formula; space group; system; theory; theoretical smallest direct gap [eV]; experimental value
rock-salt NaF; Fm-3m; -; WC; 6.237; band gap 11.6 eV (NaCl structure)
GaBP₂; P4̄m2; biaxially strained by +1% in the (001) plane; HSE06@PBE; 1.414; -